According to r2SCAN, TiAuAg (I4mm) has a density of 11.57 g/cm³, a mean distance to the nearest neighbour of 2.803 Å, a lattice constant a of 3.417 Å, a lattice constant c of 8.671 Å and a mean distance from the Ti site to its 10 nearest neighbours of 2.828 Å. At the rev-vdW-DF2 level, Ni2CrSe4 (P-42m) shows a density of 5.446 g/cm³, a mean distance to the nearest neighbour of 2.282 Å, a lattice constant a of 5.299 Å, a lattice constant c of 5.269 Å and a mean distance from the Ni site to its 4 nearest neighbours of 2.320 Å. According to HSE06+D3, W2MoSe3STe2 (P1) (P1 order with 46% unlike pairs) has a density of 8.520 g/cm³, a mean distance to the nearest neighbour of 2.506 Å, a lattice constant a of 6.638 Å, a lattice constant b of 6.983 Å and a lattice constant c of 8.768 Å. According to r2SCAN, MnSiN2 (P6_3/mmc) (remark: not the ground state) has a density of 4.576 g/cm³, a mean distance to the nearest neighbour of 1.805 Å, a lattice constant a of 2.880 Å, a lattice constant c of 11.22 Å and a mean distance from the Si site to its 2 nearest neighbours of 1.750 Å. As measured, MnSiN2 (β-NaFeO2 type, Pna21) has a density of 4.22 g/cm³ (directly measured, not X-ray). According to r2SCAN, Ba2BiVN4 (P4mm) has a density of 6.794 g/cm³, a mean distance to the nearest neighbour of 2.225 Å, a lattice constant a of 4.063 Å, a lattice constant c of 8.746 Å and a mean distance from the Bi site to its 5 nearest neighbours of 2.383 Å. At the PBEsol level, KGdSeS (P2/m) shows a density of 4.691 g/cm³, a mean distance to the nearest neighbour of 2.899 Å, a lattice constant a of 7.129 Å, a lattice constant b of 4.117 Å, a lattice constant c of 7.787 Å and a β of the conventional cell of 107.8 °. According to r2SCAN, Li8Cu (I4/mmm) has a density of 1.240 g/cm³, a mean distance to the nearest neighbour of 2.746 Å, a lattice constant a of 8.739 Å, a lattice constant c of 4.177 Å and a mean distance from the Cu site to its 12 nearest neighbours of 2.815 Å. At the r2SCAN level, Nb5Ta4Co (P4/mmm) shows a density of 12.02 g/cm³, a mean distance to the nearest neighbour of 2.799 Å, a lattice constant a of 3.254 Å, a lattice constant c of 16.27 Å and a mean distance from the Ta site to its first shell of neighbours of 2.955 Å. At the r2SCAN level, Co2P (I4/mmm) shows a density of 7.425 g/cm³, a mean distance to the nearest neighbour of 2.211 Å, a lattice constant a of 3.610 Å, a lattice constant c of 5.109 Å and a mean distance from the P site to its 6 nearest neighbours of 2.211 Å. In the lab, Co2P (Pnma) shows a density of 7.55 g/cm³ (theoretical density). According to rVV10, InTe2 (P-3m1) has a density of 6.411 g/cm³, a mean distance to the nearest neighbour of 3.060 Å, a lattice constant a of 4.440 Å, a lattice constant c of 5.614 Å and a shortest distance from In to another atom of 3.060 Å. At the r2SCAN level, CaIn2GeO6 (R3) (R3 order with 80% unlike pairs) shows a density of 6.080 g/cm³ and a mean distance to the nearest neighbour of 2.001 Å. At the PBEsol level, NaBiS2 (I4_1/amd) shows a density of 5.360 g/cm³, a mean distance to the nearest neighbour of 2.799 Å, a lattice constant a of 5.621 Å, a lattice constant c of 11.61 Å and a shortest distance from Bi to another atom of 2.795 Å. According to HSE06, MgLi2SiTe4 (I-42m) has a density of 3.968 g/cm³, a mean distance to the nearest neighbour of 2.610 Å, a lattice constant a of 6.188 Å, a lattice constant c of 12.60 Å and a mean distance from the Te site to its 4 nearest neighbours of 2.701 Å. At the r2SCAN level, Ru (Pm-3n) shows a density of 12.06 g/cm³, a mean distance to the nearest neighbour of 2.476 Å, a lattice constant a of 4.810 Å and a mean distance from the Ru site to its first shell of neighbours of 2.771 Å. When Ru (phase not stated) is measured, the density is 12.45 g/cm³ (one of several solid forms). At the r2SCAN level, MgPb3SnTe5 (R3m) shows a density of 7.131 g/cm³, a mean distance to the nearest neighbour of 3.165 Å, a lattice constant a of 4.510 Å, a lattice constant c of 55.62 Å and a mean distance from the Te site to its 6 nearest neighbours of 3.199 Å. According to r2SCAN, La2NAs (P4/mmm) has a density of 6.170 g/cm³, a mean distance to the nearest neighbour of 2.908 Å, a lattice constant a of 4.112 Å, a lattice constant c of 5.838 Å and a mean distance from the N site to its 6 nearest neighbours of 2.911 Å. At the r2SCAN level, K2HfTaO6 (P4/mmm) (P4/mmm order with 67% unlike pairs) shows a density of 6.587 g/cm³ and a mean distance to the nearest neighbour of 2.175 Å. At the HSE06 level, Cs4Au2BiP (Amm2) shows a density of 5.944 g/cm³, a mean distance to the nearest neighbour of 3.087 Å, a lattice constant a of 7.219 Å, a lattice constant b of 11.50 Å, a lattice constant c of 7.843 Å and a mean distance from the Bi site to its 2 nearest neighbours of 2.773 Å. At the r2SCAN+D3(BJ) level, Zr3SSe5 (Cm) shows a density of 5.152 g/cm³, a mean distance to the nearest neighbour of 2.641 Å, a lattice constant a of 13.89 Å, a lattice constant b of 3.766 Å, a lattice constant c of 8.949 Å and a β of the conventional cell of 105.2 °. At the PBEsol level, Pt2CoAl3 (P4/mmm) shows a density of 11.06 g/cm³, a mean distance to the nearest neighbour of 2.562 Å, a lattice constant a of 2.826 Å, a lattice constant c of 9.969 Å and a mean distance from the Pt site to its 14 nearest neighbours of 2.817 Å. At the r2SCAN level, LaZrNO2 (I2_12_12_1) shows a density of 6.471 g/cm³, a mean distance to the nearest neighbour of 2.188 Å, a lattice constant a of 5.882 Å, a lattice constant b of 5.892 Å, a lattice constant c of 8.180 Å and a shortest distance from Zr to another atom of 2.085 Å. At the r2SCAN level, Ir12Co2Ni (I4/m) shows a density of 20.06 g/cm³, a mean distance to the nearest neighbour of 2.662 Å, a lattice constant a of 6.000 Å, a lattice constant c of 11.42 Å and a mean distance from the Ni site to its 12 nearest neighbours of 2.684 Å. According to r2SCAN, RhIn2 (Fm-3m) has a density of 8.747 g/cm³, a mean distance to the nearest neighbour of 2.737 Å, a lattice constant a of 6.321 Å and a mean distance from the Rh site to its 8 nearest neighbours of 2.737 Å. According to r2SCAN, InGaPSb (R3m) has a density of 5.109 g/cm³, a mean distance to the nearest neighbour of 2.558 Å, a lattice constant a of 4.241 Å, a lattice constant c of 42.23 Å and a mean distance from the Ga site to its 4 nearest neighbours of 2.529 Å.